## magnesium phosphide (11-20) surface (#164), t_film = 12.4 Å
vdW-DF-cx results
remark: doubtful: it includes the strain energy of another functional's geometry
surface energy: 1.10 J/m²

## AlB2-type YB2 (P6/mmm), (11-20) surface, 11.5 Å film
PBEsol results
surface energy: 2.26 J/m²